Simulation summary

compound, symmetry, system, theory, remark, formation enthalpy [eV atom⁻¹]
rhombohedral Sr₃CaPtO₆, R3̄c, -, PBEsol, doubtful: it includes the strain energy of another functional's geometry, -2.39
MnNi₂Cl₆, -, free-standing 2D crystal, SCAN, doubtful: it includes the strain energy of another functional's geometry, -1.27
tetragonal Hg₅S₃Se₂, I4̄m2, -, LDA, -, -0.24
trigonal PbVCO, P3m1, -, LDA, -, -0.53
tetragonal SmLa, P4/mmm, -, PET-OMat-S (machine-learned potential), -, 0.01
tetragonal FeAu₂Ni, P4/mmm, -, PET-OMat-S (machine-learned potential), not the ground state, 0.13
orthorhombic Zn₃Pt₃Si₂, Pmmm, -, LDA, -, -0.40
orthorhombic ZrNbCu₂, Amm2, -, PBE, -, 0.03
hexagonal ReNBr, P6̄m2, -, r2SCAN, doubtful: it includes the strain energy of another functional's geometry, 0.60
Mo6AlGe, Pm-3, -, SCAN, doubtful: it includes the strain energy of another functional's geometry, -0.23
tetragonal RuRhCo₂, P4/mmm, -, r2SCAN, doubtful: it includes the strain energy of another functional's geometry, 0.19
rhombohedral Ba₂STe, R3̄m, -, SCAN, doubtful: it includes the strain energy of another functional's geometry, -2.20